Computed values

compound, case, theory, remark, effective U for charge state -1 [eV], effective U for charge state -2 [eV]
V_Ga near the interface of pseudomorphic Al0.5Ga0.5N on GaN(0001), "6.2 Å into GaN from interface 1, Ga-polarity (0001) face of GaN touching Al0.5Ga0.5N, 4 bonds to N", HISS, one site in one model; the same calculation in HSE06 missed its lab check, 0.47, 0.43